baddeleyite-type hafnia, Ag_{i}, in the growth that favours it most by r2SCAN with HSE06 band edges (remark: further charges may be stable) => formation energy with Fermi level at valence band top (charge +2) 0.04 eV
Ba3Ga2Sb4 (space group C2/m), electrons by HSE06 with spin–orbit coupling => Seebeck coefficient at 600 K (doping 1e+19 per cm³) -4 μV/K
NiAuSi2 (space group P-3m1) by r2SCAN meta-GGA => field gradient Vzz (Au) -30.9 ×10²¹ V/m², field gradient's asymmetry (Au) 0.00
Ho5Au2Bi (space group I4/mcm) by r2SCAN meta-GGA => field gradient Vzz (Au) -18.3 ×10²¹ V/m², field gradient's asymmetry (Au) 0.62, quadrupole coupling size (Au) 242 MHz, highest NQR line (Au) 129 MHz
La2Ag3 (space group Cmcm) by r2SCAN meta-GGA => energy above hull 17 meV/atom, cohesive energy 3.56 eV/atom, states at Fermi level 0.84 per eV per atom, unenhanced Sommerfeld coefficient 9.90 mJ/(mol K²), density 7.56 g/cm³
ordered W0.5Mo0.5Se1.5S0.5 (space group P-6m2), mobile electrons by r2SCAN with spin–orbit coupling (remark: The undoped crystal's own electrons and holes change the coefficient by 10 μV/K or more up to 10¹⁸ per cm³ at 600 K and up to 10¹⁹ at 900 K, and the second set's often at heavier doping and lower temperature too. Those values hang on the gap, and on giving electrons and holes the same relaxation time. r2SCAN usually makes a gap too narrow. HSE06 gives these bands a gap of 0.79 eV) => highest power factor over relaxation time (300 K) 4.8 ×10¹⁰ W/(m K² s), highest power factor over relaxation time (600 K) 16 ×10¹⁰ W/(m K² s), highest power factor over relaxation time (900 K) 27 ×10¹⁰ W/(m K² s)
CoPt5 (space group Cmmm) by r2SCAN meta-GGA => unscreened plasma energy of free electrons 5.73 eV, least unscreened plasma energy over polarisations 5.05 eV, plasmonic quality −ε1/ε2 at 633 nm 0.64, sunlight absorbed by an opaque piece 26 %, daylight through a 10 nm film 15 %, width of hyperbolic range 0.00 eV
Cu2MgSiSe2S2 (space group Fmm2) by r2SCAN meta-GGA => rms displacement at 298 K (Si, a) 0.088 Å, rms displacement at 298 K (Si, b) 0.088 Å, rms displacement at 298 K (Si, c) 0.085 Å, rms displacement at 298 K (Se, a) 0.101 Å, rms displacement at 298 K (Se, b) 0.095 Å, rms displacement at 298 K (Se, c) 0.096 Å
ordered In0.2Al0.8Sb (space group Imm2), Sb_{In} by DD-RSH-CAM => transition level above valence band (-1/-2) 1.52 eV, transition level below conduction band (-1/-2) 0.11 eV
Hf3Zr3IrBi2 (space group P-62m) by r2SCAN meta-GGA => field gradient Vzz (Ir) 39.1 ×10²¹ V/m², field gradient's asymmetry (Ir) 0.00, quadrupole coupling size (Ir) 772 MHz, highest NQR line (Ir) 386 MHz
Sc3Mn7B2 (space group R-3m) by r2SCAN with spin–orbit coupling => magnetic anisotropy constant 0.020 MJ/m³, magnetic anisotropy energy 0.0030 meV per magnetic atom
WNiPt (space group Imm2) by r2SCAN meta-GGA => field gradient Vzz (W) -5.44 ×10²¹ V/m², field gradient's asymmetry (W) 0.15
Ag4AuZn2 (space group Pbam) by r2SCAN meta-GGA => field gradient Vzz (Au) 10.5 ×10²¹ V/m², field gradient's asymmetry (Au) 0.11, quadrupole coupling size (Au) 139 MHz, highest NQR line (Au) 69.7 MHz
Ca3Fe2N4 (space group Imm2) by r2SCAN meta-GGA => rms displacement along one axis at 0 K (Ca) 0.051 Å, rms displacement along one axis at 0 K (Fe) 0.042 Å, rms displacement along one axis at 0 K (N) 0.063 Å
LiHgPaCl6 (space group P-31c) by r2SCAN+rVV10 => quadrupole coupling size (Hg) 19.1 MHz, highest NQR line (Hg) 9.54 MHz
Ca2RhN2 (space group I4/mmm) by r2SCAN meta-GGA => Curie Weiss temperature -49 K
YCuTe2 (space group P3m1), Va_{Te}, site 1b at 1/3 2/3 0.75 by HSE06 hybrid DFT (remark: further charges may be stable) => transition level above valence band (+2/0) 0.24 eV, transition level below conduction band (+2/0) 0.89 eV
La5AuS4 (space group C2/m) by r2SCAN+rVV10 => field gradient Vzz (Au) 9.22 ×10²¹ V/m², field gradient's asymmetry (Au) 0.65, quadrupole coupling size (Au) 122 MHz, highest NQR line (Au) 65.1 MHz
beryllium sulfide (space group P6_3mc), mobile electrons by r2SCAN with spin–orbit coupling => Seebeck coefficient at 300 K (doping 1e+18 per cm³) -494 μV/K, Seebeck coefficient at 300 K (doping 1e+19 per cm³) -298 μV/K, Seebeck coefficient at 300 K (doping 1e+20 per cm³) -113 μV/K, Seebeck coefficient at 300 K (doping 1e+21 per cm³) -27 μV/K
Zr3Fe2Rh (space group P4/mmm) by r2SCAN meta-GGA => universal anisotropy index 0.40
hcp erbium by r2SCAN+D4 (remark: 4f moments left out) => spin moment of Er 0.34 μB [measured: ordered moment 9 μB (hcp, for Er, neutron diffraction)]
AgNiSe2 (space group R-3m) by r2SCAN meta-GGA => universal anisotropy index 0.95
Ca5Ge2Bi (space group I4/mcm) by r2SCAN meta-GGA => nearest neighbours (Ge–Ge) 2.67 Å, nearest neighbours (Ca–Ge) 3.08 Å, nearest neighbours (Ca–Bi) 3.36 Å
ZrIrCu (space group Cmcm), 193Ir Mössbauer effect by r2SCAN meta-GGA => quadrupole splitting (Ir) -1.50 mm/s, field gradient Vzz (Ir) -9.73 ×10²¹ V/m², field gradient's asymmetry (Ir) 0.08
Al5C3N (space group P6_3/mmc), holes in the valence band by HSE06 with spin–orbit coupling => Seebeck coefficient at 900 K (doping 1e+18 per cm³) 777 μV/K, Seebeck coefficient at 900 K (doping 1e+19 per cm³) 579 μV/K, Seebeck coefficient at 900 K (doping 1e+20 per cm³) 382 μV/K, Seebeck coefficient at 900 K (doping 1e+21 per cm³) 194 μV/K
ordered Mg0.4Cd0.2Zn0.4S (space group I-4m2) by r2SCAN meta-GGA => rms displacement at 298 K (Mg, c) 0.113 Å, rms displacement at 298 K (Mg, perpendicular to c) 0.113 Å, rms displacement at 298 K (Cd, c) 0.123 Å, rms displacement at 298 K (Cd, perpendicular to c) 0.127 Å, rms displacement at 298 K (Zn, c) 0.114 Å, rms displacement at 298 K (Zn, perpendicular to c) 0.107 Å
WFeB2 (space group Amm2) by r2SCAN with spin–orbit coupling => orbital moments (spins along a, W) -0.008 μB
ilmenite-type magnesium metagermanate (space group R-3), Ge_{i} by DD-RSH-CAM (remark: further charges may be stable) => transition level above valence band (+4/+2) 4.52 eV, transition level below conduction band (+4/+2) 3.16 eV, transition level above valence band (+2/0) 5.79 eV, transition level below conduction band (+2/0) 1.89 eV
MgCu2 Laves phase by BEEF-vdW => elastic constant C33 117 GPa, elastic constant C44 42.0 GPa, elastic constant C66 42.0 GPa [measured: C44 42.3 GPa]
NaW2O5(AsO4) (space group P2_12_12_1), W_{As}, in the growth that favours it most by r2SCAN with HSE06 band edges (remark: further charges may be stable) => formation energy with Fermi level in mid gap -0.27 eV
InAlAs2(001)/Re2P interface by r2SCAN with HSE06 band edges (remark: this method failed its lab check) => electron barrier 0.49 eV, hole barrier 0.87 eV
CePuPBr2 (space group P3m1) by r2SCAN+rVV10 => interband ε2 (0.5 eV) 13, interband ε2 (0.75 eV) 19, interband ε2 (1 eV) 11, interband ε2 (1.25 eV) 4.5, interband ε2 (1.5 eV) 4.0, interband ε2 (2 eV) 2.3